r2SCAN predicts that interstitial vanadium diffusion in Nb4N3 in I4/mmm has a Q_Bader(V), lowest-energy state of 0.51 e, a magnetic moment of V in the lowest-energy state of 0 μ_B, a relaxation volume in the lowest-energy state of 13.9 Å³, a d_min(V-N) in the lowest-energy configuration of 2.17 Å and a d_min(V-Nb) in the lowest-energy configuration of 2.25 Å.